gas-phase reaction LaCl2(OSiMe3) → LaCl2 + OSiMe3 by PBE0-D3(BJ) → La-O bond length to the leaving ligand in the reactant 2.088 Å, Wiberg-Mayer bond order to the leaving group (total) 1.12, relaxed force constant of the dissociating bond 259 N/m, total Bader charge of the departing ligand in the reactant complex -0.66 e, vertical electronic dissociation energy (unrelaxed fragments) 558 kJ/mol
gas-phase reaction LaCl2(OtBu) → LaCl2 + OtBu by PBE0-D3(BJ) → La-O bond length to the leaving ligand in the reactant 2.069 Å, Wiberg-Mayer bond order to the leaving group (total) 1.19, relaxed force constant of the dissociating bond 281 N/m, total Bader charge of the departing ligand in the reactant complex -0.64 e, vertical electronic dissociation energy (unrelaxed fragments) 499 kJ/mol
the gas-phase reaction La(OtBu)3 → La(OtBu)2 + OtBu by PBE0-D3(BJ) → La-O bond length to the leaving ligand in the reactant 2.140 Å, Wiberg-Mayer bond order to the leaving group (total) 1.01, relaxed force constant of the dissociating bond 230 N/m, total Bader charge of the departing ligand in the reactant complex -0.71 e, vertical electronic dissociation energy (unrelaxed fragments) 456 kJ/mol